Computed values

With r²SCAN shifted to the HSE06 gap, we obtain for CeNF (R3̄m) a long-wavelength limit of the optical refractive index n∞ of 2.65, an ε∞ of 7.00, a n(589 nm) of 3.27, a Δn(λ → ∞) of 0.156, a birefringence at 589 nm of 0.219 and a direct absorption edge (α = 1 μm⁻¹) of 2.24 eV. Calculations on TlCdMoF₆ (P3̄1c) with r²SCAN+U shifted to the HSE06 gap yield a long-wavelength limit of the optical refractive index n∞ of 1.62, an ε∞ of 2.63, a n(589 nm) of 1.65, a Δn(λ → ∞) of 0.021, a birefringence at 589 nm of 0.022 and an Abbe no. of 31. With r²SCAN+rVV10 shifted to the HSE06 gap, we obtain for KNa₂TlI₄ (P2/m) a long-wavelength limit of the optical refractive index n∞ of 1.97, an ε∞ of 3.86, a n(589 nm) of 2.04, a Δn(λ → ∞) of 0.036, a birefringence at 589 nm of 0.045 and an Abbe no. of 17. With r²SCAN+rVV10 shifted to the HSE06 gap, we obtain for Ca2SCl2 (R-3m) a long-wavelength limit of the optical refractive index n∞ of 1.84, an ε∞ of 3.38, a n(589 nm) of 1.88, a Δn(λ → ∞) of 0.036, a birefringence at 589 nm of 0.040 and an Abbe no. of 30. Calculations on TlPbCrCl6 (P312) with r²SCAN+U+rVV10 shifted to the HSE06 gap yield a long-wavelength limit of the optical refractive index n∞ of 1.95, an ε∞ of 3.81, a n(589 nm) of 2.02, a Δn(λ → ∞) of 0.055, a birefringence at 589 nm of 0.058 and an Abbe no. of 16. With r²SCAN+rVV10 shifted to the HSE06 gap, we obtain for KTlTeSe₄ (Cm) a long-wavelength limit of the optical refractive index n∞ of 3.23, an ε∞ of 10.4, a n(589 nm) of 3.85, a Δn(λ → ∞) of 0.345, a birefringence at 589 nm of 1.337 and a direct absorption edge (α = 1 μm⁻¹) of 1.51 eV. With r²SCAN shifted to the HSE06 gap, we obtain for Sr2Cu2SeSF2 (P4mm) a long-wavelength limit of the optical refractive index n∞ of 2.25, an ε∞ of 5.08, a n(589 nm) of 2.38, a Δn(λ → ∞) of 0.125, a birefringence at 589 nm of 0.178 and a direct absorption edge (α = 1 μm⁻¹) of 2.71 eV. With r²SCAN+rVV10 shifted to the HSE06 gap, we obtain for In₂PoSe₂ (I4₁md) a long-wavelength limit of the optical refractive index n∞ of 2.65, an ε∞ of 7.00, a n(589 nm) of 3.00, a Δn(λ → ∞) of 0.041, a birefringence at 589 nm of 0.006 and a direct absorption edge (α = 1 μm⁻¹) of 1.86 eV.